DFT results

At the rVV10 level, triclinic NTe2O in No. 2 shows a density of states N(E) averaged over approximately E_F ± 0.4 eV of 0.247 states/eV per atom, a Hill shear modulus of 14.24 GPa, a VRH Young's modulus of 37.06 GPa and a VRH Poisson's ratio of 0.301.

According to SCAN, monoclinic PdTe2Se3 in No. 6 has a density of states N(E) averaged over approximately E_F ± 0.4 eV of 0.347 states/eV per atom.

At the r²SCAN level, MgIn2 in Cmmm shows a density of states N(E) averaged over approximately E_F ± 0.4 eV of 0.383 states/eV per atom, a free-carrier plasma energy averaged over all directions of 9.385 eV and a (ρλ)_avg over directions of 8.328 10⁻¹⁶ Ω m².

At the WC level, Ca5NbO6 in C2/m shows a density of states N(E) averaged over approximately E_F ± 0.4 eV of 0.473 states/eV per atom.

At the optB88-vdW level, trigonal Ga2Al4N5P in No. 156 shows a density of states N(E) averaged over approximately E_F ± 0.4 eV of 0.055 states/eV per atom.

According to HSE, trigonal Sn4Ge7C in No. 156 has a density of states N(E) averaged over approximately E_F ± 0.4 eV of 0.143 states/eV per atom.

At the GGA-PBEsol level, monoclinic ordered CaAuAgSi1.5Ge0.5 in No. 5 shows a density of states N(E) averaged over approximately E_F ± 0.4 eV of 0.291 states/eV per atom, a highest Gamma-point phonon wavenumber of the calculated cell of 450.0 cm^-1 and a ΔE_mix vs. I-4m2 CaAuAgGe2 and I-4m2 CaAuAgSi2 of -0.115 meV/atom.

According to HSE, tetragonal NbTiGe in No. 139 has a density of states N(E) averaged over approximately E_F ± 0.4 eV of 0.454 states/eV per atom.